First-principles data

[LDA] aluminum nitride in P6̄m2 (remark: doubtful: it relaxed to a cell whose proportions differ from the given one's by over 8%): calculated band gap = 1.81 eV; vs experiment: AlN (adamantine, P63mc): band gap = 6.2 eV (300 K)
[LDA] Zr₂Ti₂CN₃ in R3̄m: D(E) averaged from about 0.4 eV below to about 0.4 eV above EF = 0.334 states/eV per atom
[PBEsol+U] ordered SrHf₀.₅Zr₀.₂₅Ti₀.₂₅O₃ in P4/m (remark: doubtful: it includes the strain energy of another functional's geometry): alloy formation enthalpy from the P4/mbm parent compounds Sr₂HfTiO₆ and Sr₂HfZrO₆ = 3.664 meV/atom
[PBEsol] Pt2Pd2GeSn in Pmmm: D(E) averaged from about 0.4 eV below to about 0.4 eV above EF = 0.290 states/eV per atom